According to r²SCAN, an O atom (bonded to 2 Ga and 1 Zn; 2.53 Å from the defect) at interstitial H (charge -1; as a hydroxyl; nearest metals Zn at 2.2 Å, Ga at 2.4 Å, Ga at 2.6 Å, In at 2.7 Å and Ga at 3.1 Å) in amorphous form of InGaZnO4 (remark: such values missed their lab check; a learned potential made the glass; the structure isn't a minimum in HSE06; metals trap two of the electrons, and in HSE06 such forms are almost never as stable as charge +1; includes a lasting rearrangement of the glass; the sign means little, as η is near 1) has a ¹⁷O QCC (C_Q) of -5.64 MHz and an EFG asymmetry parameter η of 0.91.